Simulation summary

formula	case	functional	remark	activation energy [eV]	reverse barrier from the adsorbed products [eV]
Ni(111) with 1.2 Cl per nm² on its terrace	etch step *NiCl + *Cl → NiCl2(g) (the Ni is an adatom, and takes Cl from the terrace), 0.83 nm² cell	RPBE//r2SCAN+rVV10	not checked against measurements; a higher saddle may lie on the way	0.16	0.37